formula  space group  method  theoretical band gap [eV]
NaLiTiO<sub>3</sub>  No. 5  hybrid DFT (HSE06)  4.96
LiAgS  No. 12  hybrid DFT (HSE06)  1.78
CsYHfO<sub>4</sub>  No. 2  hybrid DFT (HSE06)  5.38
Li3P7  P63  an optimally tuned hybrid  3.84
LiCaYF<sub>6</sub>  No. 15  DFT (r2SCAN)  8.22
Na<sub>2</sub>TeI<sub>6</sub>  No. 162  HSE06 with spin-orbit coupling  1.92
CrO  No. 12  r²SCAN+U  1.87
Gd<sub>4</sub>Fe<sub>9</sub>Co<sub>5</sub>  No. 166  DFT (PBE)  0.00